DFT results

1. Hf3Ni2Si3 (Cmcm): DFT (PBE) near-Fermi-level density of states (DOS, window half-width ≈ 0.4 eV) 0.488 states/eV per atom